Calculated properties

Crystal; Space group; Case; Theory; Remark; Emission FWHM at 0 K for hole capture in charge state 0 [eV]
monoclinic HfO2; P21/c; N on O's site next to N on O's site, on the O site with 3 Hf neighbours at a mean 2.08 Å and the O site with 3 Hf neighbours at a mean 2.08 Å, net spin 1 μB at charge +1 and 0 μB at charge 0; DFT-HSE06; "it has rearranged away from the named sites; one charge is never the lowest (negative U); the host also self-traps holes; such values missed their lab check"; 0.54
AlN; -; P_{Al}, spin state with total moment 1 μB for defect charge +1 and 0 μB for defect charge 0, metastable form of the defect at charge +1; DFT-HSE06; "one charge is never the lowest (negative U); such values missed their lab check"; 0.58